DFT results

At the DFT-r2SCAN level, the (110) facet of Cu2HgGeSe2Te2 in Fmm2 (6.0 Å film) shows a conduction band minimum below the vacuum level of 4.57 eV.
At the DFT-PBEsol level, the (100) facet of BaAg2SiSe2Te2 in C2 (14.7 Å film) (remark: doubtful: the cells may differ in a second way, such as a distortion that only some of them made, so their differences needn't come from the stated change) shows a conduction band minimum below the vacuum level of 4.07 eV.
According to DFT-PBEsol, the (11-20) facet of NaMgCuF6 in P312 (5.1 Å film) has a conduction band minimum below the vacuum level of 7.57 eV.
According to DFT-r2SCAN, the (110) facet of CaAgF4 in I4_1/a (8.1 Å film) has a conduction band minimum below the vacuum level of 7.31 eV.